crystal; symmetry; system; method; remark; isotropic ⁶¹Ni hyperfine coupling a [MHz]
3C-silicon carbide; F-43m; substitutional Ni impurity at the Si site, 3C polytype, charge +1, spin 1/2, about C3v symmetry, nucleus: Ni with 4 C at 1.92 to 1.93 Å, part of the defect and with the most spin; r2SCAN on HSE06 geometries; "transition-metal guests' couplings missed their lab check; much of the isotropic part may be the PAW potential's error; the orbital term is left out, and may be large"; 27.2